Calculated properties

Crystal; Case; Functional; Remark; 0/-1 CTL referenced to the 4H-SiC VBM [eV]
H interstitial near the SiO₂/4H-SiC(1-100) interface; 1.8 Å into the amorphous SiO2 from interface 2, bonded to 1 O at charge +1, bonded to 1 C at charge -1; TASK; "one site in one model; the H stays a proton, with its electrons on the stack's own atoms; not converged with the cell's size; its depth differs with its charge; the same calculation in HSE06 missed its lab check"; 0.49